formula; system; method; remark; result
amorphous In-Ga-Zn oxide (In:Ga:Zn = 1:1:2); "O atom (bonded to 2 In and 2 Zn; 3.68 Å from the defect) at an O vacancy holding two H (charge +2; as one H on metal and a hydroxyl; the missing O was bonded to 1 Ga and 2 Zn; nearest metals Ga at 1.9 Å, Zn at 2.0 Å, Zn at 2.5 Å, Ga at 3.3 Å and Zn at 3.4 Å)"; LAK on r2SCAN geometries; "such values missed their lab check; a learned potential made the glass"; electric quadrupole coupling constant C_Q of the O-17 nucleus 3.12 MHz
the reaction Ir(CH2CHCH2)(CO)3(g) + 3 O2(g) → Ir(s) + 3 CO2(g) + 3 CO(g) + 5/2 H2(g); -; r2SCAN+rVV10//rev-vdW-DF2; this method missed its lab check, putting depositions too far uphill; "electronic contribution to the reaction energy -9.61 eV; ΔG at 200 °C with each gas at 1 bar -12.75 eV; ΔG at 300 °C with each gas at 1 bar -13.29 eV; ΔG at 400 °C with each gas at 1 bar -13.84 eV"
HfO₂(001) (monoclinic, aminated, 3.8 bridging NH₂ + 3.8 bridging OH per nm²); "O atom (in C5HF6O2; bonded to C; accepting an H bond from O) of reacted hexafluoroacetylacetone (enol) (split into C5HF6O2 (on Hf) and H (on O)), coverage 0.95 per nm²"; HSE06 ΔSCF on r2SCAN+rVV10 geometries; "its lab check passed, but had no case like this; the surface is metastable, as it has a lower form; other products may be lower"; "O 1s core-level binding energy (CLBE, from the surface's pre-adsorption vacuum level, aligned to one measured peak) 536.30 eV; O 1s CLS relative to the substrate component 1.61 eV"
Ta diffusion along the coincident-site Rh(111)/SiO₂(0001) heterointerface (O-terminated α-quartz SiO₂); matched at 13:4 surface cells, rotated by 13.9°, SiO2 strained by -1.5% and -1.5%; RPBE; "the same calculation in r2SCAN missed its lab check; an idealized interface; metastable, as the host can rebuild around the defect"; energy penalty for Ta as an interstitial or interstitialcy relative to its most stable state there 1.61 eV